Computed values

formula; case; functional; nearest-neighbour Ta–Al distance, charge state +1 [Å]; nearest-neighbour Ta–Al distance, charge state -1 [Å]
B3 AlSb; Ta interstitial (Ta_i); r2SCAN+rVV10; 2.65; 2.63